{"compound": "cesium gold lead telluride CsAuPbTe2", "space_group": "Cmme, No. 67", "system": "in the unit cell of CsAuCdTe2", "method": "sX-LDA", "calculated minimum direct band gap [eV]": 0.384}
{"compound": "PbMg3SSe3", "space_group": "Pmm2, No. 25", "method": "hybrid DFT (HSE06)", "calculated minimum direct band gap [eV]": 2.357}
{"compound": "CdGa4P4S", "space_group": "R3m", "method": "DFT (PBEsol)", "calculated minimum direct band gap [eV]": 1.441}
{"compound": "chalcopyrite silver gallium ditelluride", "experimental value": "band gap = 1.32 eV (chalcopyrite, direct)", "method": "hybrid DFT (HSE06)", "calculated minimum direct band gap [eV]": 1.184}